{"formula": "Al3RuSc", "sg": "Pm-3m", "xc": "r²SCAN", "elastic constant C11 [GPa]": 194, "elastic constant C12 [GPa]": 98.8, "elastic constant C44 [GPa]": 114}